Compound, Symmetry, System, Theory, Remark, Result
Sr2CuO3, Immm, "Ta substituting for Cu, 1 in 5", PBEsol, -, average DOS within approximately ±0.4 eV of the Fermi level 0.173 states/eV per atom
tetragonal Al2ZnNi3, No. 123, "Pb atom occupying an Al lattice site, 1 in 8", HSE06, -, average DOS within approximately ±0.4 eV of the Fermi level 0.341 states/eV per atom
SnMoTe4, P-6m2, "neutral Sn-on-Te antisite (next to 3 Sn), 24-atom cell", LDA, doubtful, average DOS within approximately ±0.4 eV of the Fermi level 0.333 states/eV per atom
rhombohedral Co7Mo5W, No. 160, -, r2SCAN, -, average DOS within approximately ±0.4 eV of the Fermi level 1.056 states/eV per atom; near-EF spin polarization -21.58 %; largest on-site spin moment 1.868 Bohr magnetons
triclinic Pt8LaCa3, No. 1, "neutral Ca-site vacancy (next to 3 Ca, 1 La and 12 Pt), 36-atom cell", vdW-DF-cx, -, average DOS within approximately ±0.4 eV of the Fermi level 0.570 states/eV per atom
monoclinic Al5Cu2Ag3, No. 8, "Si atom occupying an Al lattice site (next to 1 Ag, 6 Al and 5 Cu), 1 in 15", HSE06, -, average DOS within approximately ±0.4 eV of the Fermi level 0.212 states/eV per atom
cubic Sc6Mg2O, No. 225, "Li atom occupying a Mg lattice site, 1 in 8", HSE06, -, average DOS within approximately ±0.4 eV of the Fermi level 0.745 states/eV per atom
rhombohedral ZnHf2C, No. 166, "neutral C-site vacancy, 28-atom cell", PBEsol, -, average DOS within approximately ±0.4 eV of the Fermi level 0.464 states/eV per atom
tetragonal In4YLa3, No. 123, "Cd atom occupying an In lattice site (8-fold site), 1 in 16", r2SCAN, -, average DOS within approximately ±0.4 eV of the Fermi level 0.633 states/eV per atom
Zr3TiN, R-3m, "Se substituting for N, 1 in 7", LDA, -, average DOS within approximately ±0.4 eV of the Fermi level 0.939 states/eV per atom
hexagonal Ni7Cr, No. 187, -, SCAN+rVV10, -, average DOS within approximately ±0.4 eV of the Fermi level 1.187 states/eV per atom; near-EF spin polarization -28.45 %; largest on-site spin moment 2.697 Bohr magnetons
trigonal Sn2TaSSe5, No. 156, -, rVV10, -, average DOS within approximately ±0.4 eV of the Fermi level 0.285 states/eV per atom